Calculated properties

DFT (r2SCAN) predicts that Ti4Au5C3 [#194] (face: (0 0 1), rich: Au) has an E_surf of the energetically preferred (001) termination in the Au-rich limit of 0.80 J/m².